amorphous In-Ga oxide (In:Ga = 1:2), O atom (bonded to 1 In and 2 Ga at 1.85 to 2.26 Å), defect-free, quenched sample 3 by r2SCAN with semicore states (remark: such values missed their lab check; a learned potential made the glass) => ¹⁷O quadrupole coupling constant (C_Q) 6.03 MHz
amorphous gallium-zinc oxide (2:1 Ga:Zn), O atom (bonded to 2 Ga and 1 Zn; 2.66 Å from the defect) at an O vacancy (charge 0; the missing O was bonded to 2 Ga and 1 Zn; nearest metals Ga at 1.4 Å, Ga at 1.7 Å, Zn at 2.1 Å, Ga at 3.5 Å and Ga at 3.8 Å) by r2SCAN (remark: such values missed their lab check; a learned potential made the glass) => ¹⁷O quadrupole coupling constant (C_Q) 5.92 MHz, asymmetry parameter η of the electric field gradient tensor 0.30
amorphous InGaZnO_x (In/Ga/Zn molar ratio 3/1/1), O atom (bonded to 2 In and 1 Ga at 1.84 to 2.19 Å), defect-free quenched configuration #8 by r2SCAN with semicore states (remark: such values missed their lab check; a learned potential made the glass) => ¹⁷O quadrupole coupling constant (C_Q) 4.63 MHz
amorphous gallium-zinc oxide (5:1 Ga:Zn), O atom (bonded to 2 Ga and 1 Zn; 3.07 Å from the defect) at interstitial H (charge -1; as a hydroxyl; nearest metals Ga at 2.4 Å, Ga at 2.5 Å, Ga at 2.5 Å, Ga at 2.7 Å and Ga at 2.9 Å) by LAK on r2SCAN geometries (remark: such values missed their lab check; a learned potential made the glass; metals trap two of the electrons; includes a lasting rearrangement of the glass) => ¹⁷O quadrupole coupling constant (C_Q) 4.86 MHz
amorphous InGaZnO_x (In/Ga/Zn molar ratio 5/1/3), O atom (bonded to 1 In, 1 Ga and 2 Zn; 2.49 Å from the defect) at an O vacancy (charge 0; the missing O was bonded to 1 In, 1 Ga and 1 Zn; nearest metals Ga at 1.4 Å, Zn at 1.6 Å, In at 2.1 Å, Zn at 3.3 Å and Zn at 3.4 Å) by r2SCAN (remark: such values missed their lab check; a learned potential made the glass) => ¹⁷O quadrupole coupling constant (C_Q) -2.32 MHz, asymmetry parameter η of the electric field gradient tensor 0.72
amorphous InGaZnO_x (In/Ga/Zn molar ratio 2/1/3), O atom (bonded to 2 Ga and 2 Zn; 2.73 Å from the defect) at interstitial H (charge +1; as a hydroxyl; nearest metals Ga at 2.2 Å, Zn at 2.4 Å, Zn at 2.6 Å, Ga at 2.9 Å and In at 2.9 Å) by r2SCAN (remark: such values missed their lab check; a learned potential made the glass) => ¹⁷O quadrupole coupling constant (C_Q) -2.95 MHz, asymmetry parameter η of the electric field gradient tensor 0.51
amorphous Ga-Zn oxide (Ga:Zn = 1:2), O atom (bonded to 2 Ga and 1 Zn; 2.88 Å from the defect) at an O vacancy holding two H (charge +2; as one H on metal and a hydroxyl; the missing O was bonded to 4 Zn; nearest metals Zn at 1.8 Å, Zn at 1.9 Å, Zn at 2.1 Å, Zn at 2.4 Å and Zn at 3.4 Å) by LAK on r2SCAN geometries (remark: such values missed their lab check; a learned potential made the glass) => ¹⁷O quadrupole coupling constant (C_Q) 5.08 MHz
amorphous indium-zinc oxide (1:2 In:Zn), O atom (bonded to 4 Zn; 3.68 Å from the defect) at interstitial H (charge -1; as a hydroxyl; nearest metals Zn at 2.2 Å, Zn at 2.4 Å, Zn at 2.5 Å, Zn at 2.5 Å and Zn at 2.6 Å) by r2SCAN (remark: such values missed their lab check; a learned potential made the glass; it may ionize in a larger cell; metals trap two of the electrons, and in HSE06 such forms are almost never as stable as charge +1; includes a lasting rearrangement of the glass) => ¹⁷O quadrupole coupling constant (C_Q) -3.58 MHz, asymmetry parameter η of the electric field gradient tensor 0.34
amorphous In-Ga-Zn oxide (In:Ga:Zn = 4:1:1), O atom (bonded to 3 In and 1 Zn; 3.84 Å from the defect) at an O vacancy holding one H (charge +1; as H on metal; the missing O was bonded to 3 In; nearest metals In at 2.1 Å, In at 2.2 Å, In at 2.9 Å, In at 3.7 Å and In at 3.7 Å) by HSE06 on r2SCAN geometries (remark: such values missed their lab check; a learned potential made the glass) => ¹⁷O quadrupole coupling constant (C_Q) -1.48 MHz
amorphous InGaZnO_x (In/Ga/Zn molar ratio 1/4/1), O atom (bonded to 2 In and 1 Ga; 3.48 Å from the defect) at an O vacancy (charge 0; the missing O was bonded to 2 Ga and 1 Zn; nearest metals Ga at 1.5 Å, Ga at 1.6 Å, Zn at 2.2 Å, Zn at 3.6 Å and Zn at 3.6 Å) by HSE06 on r2SCAN geometries (remark: such values missed their lab check; a learned potential made the glass) => ¹⁷O quadrupole coupling constant (C_Q) 5.73 MHz
amorphous indium-zinc oxide (2:1 In:Zn), O atom (bonded to 3 In; 3.13 Å from the defect) at interstitial H (charge +1; as a hydroxyl; nearest metals Zn at 2.3 Å, In at 2.6 Å, In at 2.7 Å, In at 2.8 Å and In at 3.0 Å) by r2SCAN (remark: such values missed their lab check; a learned potential made the glass) => ¹⁷O quadrupole coupling constant (C_Q) 4.89 MHz, asymmetry parameter η of the electric field gradient tensor 0.63
amorphous indium-gallium oxide (3:1 In:Ga), O atom (bonded to 4 In; 2.94 Å from the defect) (the higher in coupling of 2 such) at an O vacancy holding two H (charge 0; as two H on metals; the missing O was bonded to 4 In; nearest metals In at 2.2 Å, In at 2.2 Å, In at 2.2 Å, In at 2.4 Å and In at 3.7 Å) by LAK on r2SCAN geometries (remark: such values missed their lab check; a learned potential made the glass) => ¹⁷O quadrupole coupling constant (C_Q) 1.97 MHz